DFT results

r2SCAN+rVV10 run on hexagonal Nb₂AlC(0001) on a trigonal Ge₂As₂Te₅(0001) substrate finished: shortest film–substrate distance = 2.70 Å, interfacial dipole = 0.458 eV
r2SCAN+rVV10 run on hexagonal MgB₂(0001) on a TiO₂(112) (I4₁/amd) substrate finished: shortest film–substrate distance = 1.45 Å, interfacial dipole = 0.129 eV
r2SCAN+rVV10 run on P63/mmc Ti(0001) on I-42d CuBSe2(101), fit 3 finished: shortest film–substrate distance = 2.15 Å, interfacial dipole = -0.183 eV
r2SCAN+rVV10 run on I4/mcm Ta2Ni(211) on Fm-3m KCl(100) finished: shortest film–substrate distance = 2.66 Å, interfacial dipole = 2.44 eV
r2SCAN+rVV10 run on Fm-3m CoSi2(111) on P63/mmc WSe2(0001) finished: shortest film–substrate distance = 3.29 Å, interfacial dipole = 0.347 eV
r2SCAN+rVV10 run on hexagonal Mg(0001) on a cubic Rb₂Se(110) substrate, coincidence cell 3 finished: shortest film–substrate distance = 2.64 Å, interfacial dipole = 2.11 eV
r2SCAN+rVV10 run on Fm-3m Rh(110) on F-43m AlAs(110), fit 2 finished: shortest film–substrate distance = 2.31 Å, interfacial dipole = -0.177 eV
r2SCAN+rVV10 run on hexagonal Ta₂AlC(0001) on a brownmillerite-type Ca₂Al₂O₅(110) substrate finished: shortest film–substrate distance = 1.92 Å, interfacial dipole = 1.82 eV
r2SCAN+rVV10 run on tetragonal Y₂BiO₂(103) on a monoclinic In₆S₇(001) substrate finished: shortest film–substrate distance = 2.71 Å, interfacial dipole = -1.19 eV
r2SCAN+rVV10 run on C2/c Cu6Sn5(001) on F-43m SiC(110) finished: shortest film–substrate distance = 1.99 Å, interfacial dipole = -0.753 eV
r2SCAN+rVV10 run on fcc Pt(100) on a thortveitite-type In₂Si₂O₇(110) substrate finished: shortest film–substrate distance = 2.10 Å, interfacial dipole = 0.449 eV
r2SCAN+rVV10 run on bcc Cs(110) on a hexagonal MoTe₂(0001) substrate finished: shortest film–substrate distance = 3.73 Å, interfacial dipole = -2.03 eV
r2SCAN+rVV10 run on fcc Cu(110) on a rhombohedral CsGeI₃(112̄0) substrate, coincidence cell 2 finished: shortest film–substrate distance = 2.46 Å, interfacial dipole = -0.897 eV
r2SCAN+rVV10 run on P63/mmc Zr2InN(0001) on P42/mnm TiO2(110) finished: shortest film–substrate distance = 2.11 Å, interfacial dipole = -0.472 eV
r2SCAN+rVV10 run on hexagonal Ti(101̄1) on an orthorhombic Zn₂SnO₄(101) [spinel (111)] substrate finished: shortest film–substrate distance = 1.86 Å, interfacial dipole = 0.784 eV
r2SCAN+rVV10 run on P63/mmc Lu(10-10) on P-4m2 Ga2AsP(100) [zincblende (110)] finished: shortest film–substrate distance = 2.53 Å, interfacial dipole = -0.972 eV